Computed values

r²SCAN gives a Ga atom (bonded to 4 O at 1.83 to 1.90 Å) (the lower in coupling of 2 such) in amorphous InGaZnO4 of low density (4.75 g/cm³) (defect-free, quenched sample 3) (remark: such values missed their lab check; a learned potential made the glass) a C_Q (e²qQ/h) of ⁷¹Ga of -17.8 MHz and an asymmetry parameter of the nuclear quadrupole interaction of 0.43.